Computed values

amorphous SiO2 surface with an OH density of 4.1 nm⁻², reaction O-[C3H9Si]* + ZrCp(NMe2)3 → O-Zr(C5H5)(NMe2)2* + [C3H9Si]NMe2 (ZrCp(NMe2)3 = (cyclopentadienyl)tris(dimethylamido)zirconium) at a full inhibitor layer of (dimethylamino)trimethylsilane (bound by SiMe3(NMe2) + H* → SiC3H9* + C2H7N; 2.8 per nm²), less one molecule per cell,, 1.45 nm² cell
functional: r2SCAN+rVV10
remark: not checked against measurements; a spectator ligand has slipped on or left its metal; one patch of a glass that a learned potential made; the slab has a lower form
reaction energy from the separated reactants to the adsorbed products: 0.07 eV

clean TiN(100) surface, reaction [C4H9S]* + RuCpEt(CO)2 → [C4H9S]Ru(C5H5)Et(CO)* + CO (RuCpEt(CO)2 = dicarbonyl(cyclopentadienyl)(ethyl)ruthenium) at a full inhibitor layer of butanethiol (bound by BuSH → C4H9S* + ½ H2; 5.6 per nm²), less one molecule per cell,, 1.78 nm² cell
functional: optB88-vdW//r2SCAN+rVV10
remark: not checked against measurements; a higher saddle may lie on the way; from a constrained structure, not a true saddle; its electronic state is in doubt; the reference layer relaxed to a lower form
Ea from the adsorbed state: 3.29 eV

amorphous Ta2O5 surface with an OH density of 4.7 nm⁻² and chemisorbed O-MoO2(acac)* formed when MoO2(acac)2 reacts at O-H* and releases Hacac, reaction MoO2(acac)* + H2 → MoHO2* + Hacac, 1.27 nm² cell
functional: optB88-vdW//r2SCAN+rVV10
remark: not checked against measurements; one patch of a glass that a learned potential made; the precursor's own reaction is doubtful; the reference surface relaxed to a lower form; the slab has a lower form
Ea from the adsorbed state: 1.40 eV
apparent barrier (transition state vs. separated reactants): 1.27 eV
reaction energy from the separated reactants to the adsorbed products: 0.14 eV
energy of the separated products relative to the separated reactants: 1.86 eV
reaction energy for desorption of the gaseous product: 1.72 eV

bare Ru(0001), H2O adsorbed on a full inhibitor layer of pivalic acid (bound by tBuCOOH → C5H9O2* + ½ H2; 3.8 per nm²), 1.57 nm² cell
functional: transition-state theory on rev-vdW-DF2//r2SCAN+rVV10
remark: r2SCAN+rVV10 missed its lab check on layers' densities and losses
Arrhenius desorption activation energy of the intact molecule at 250 °C: 0.80 eV
common logarithm of k_des in s⁻¹ for the molecularly adsorbed species leaving intact at 150 °C: 7.2
common logarithm of k_des in s⁻¹ for the molecularly adsorbed species leaving intact at 250 °C: 9.1
common logarithm of k_des in s⁻¹ for the molecularly adsorbed species leaving intact at 350 °C: 10.3
common logarithm of k_des in s⁻¹ for the molecularly adsorbed species leaving intact at 450 °C: 11.1

native W oxide modelled as amorphous WO3 at an OH density of 4.1 nm⁻², after the reaction O-H* + MoOCl4 → O-MoOCl3* + HCl, reaction MoOCl3* + H2 → MoHOCl2* + HCl, 1.46 nm² cell, gas at 10 Pa
functional: transition-state theory on optB88-vdW//r2SCAN+rVV10
remark: not checked against measurements; one patch of a glass that a learned potential made; the precursor's own reaction is doubtful; the reference surface relaxed to a lower form
log10 of the net rate per site in s⁻¹ at 150 °C, ignoring competing reactions: -13.7
log10 of the net rate per site in s⁻¹ at 250 °C, ignoring competing reactions: -10.6
log10 of the net rate per site in s⁻¹ at 350 °C, ignoring competing reactions: -8.6
log10 of the net rate per site in s⁻¹ at 450 °C, ignoring competing reactions: -7.1

bare W(110) slab, reaction SiH3(NSi2H6) → SiH3(NSi2H6)* (between the inhibitors) at a full inhibitor layer of aniline (bound by aniline → C6H6N* + ½ H2; 2.7 per nm²), 1.48 nm² cell, gas at 10 Pa
functional: transition-state theory on rev-vdW-DF2//r2SCAN+rVV10
remark: not checked against measurements; from a constrained structure, not a true saddle; the inhibitors move aside, over an unknown barrier; the top may be a constrained point on the way into the layer; with estimated vibrations
log10 of the net rate per site in s⁻¹ at 150 °C, ignoring competing reactions: 1.9
log10 of the net rate per site in s⁻¹ at 250 °C, ignoring competing reactions: 1.0
log10 of the net rate per site in s⁻¹ at 350 °C, ignoring competing reactions: -1.8

amorphous HfO2 with 6.7 OH per nm², reaction Hf(NO3)4 → Hf(NO3)3* + NO3* at a full inhibitor layer of (dimethylamino)trimethylsilane (bound by SiMe3(NMe2) + H* → SiC3H9* + C2H7N; 2.5 per nm²), less one molecule per cell,, 1.19 nm² cell, gas at 10 Pa
functional: transition-state theory on rev-vdW-DF2//r2SCAN+rVV10
remark: not checked against measurements; one patch of a glass that a learned potential made; with estimated vibrations
kB T² d ln k/dT for the reaction from the adsorbed state at 250 °C: 0.30 eV
log k (base 10, k in s⁻¹) for the surface reaction from the adsorbed state at 250 °C: 10.2
log10 of the rate constant of the reverse reaction in s⁻¹ at 250 °C: 9.1
log10(r_fwd / s⁻¹) per site at 250 °C, reverse reaction neglected: 4.0

bare Co(0001) slab, reaction Ru(acac)2(CO)2 → Ru(acac)2(CO)* + CO* (Ru(acac)2(CO)2 = bis(acetylacetonato)dicarbonylruthenium), 1.47 nm² cell, gas at 10 Pa
functional: transition-state theory on rev-vdW-DF2//r2SCAN+rVV10
remark: this method missed its lab check on sticking probabilities; crowded by its periodic images; the adsorbed molecule has a nearly broken bond; with estimated vibrations
log k (base 10, k in s⁻¹) for the surface reaction from the adsorbed state at 250 °C: 7.4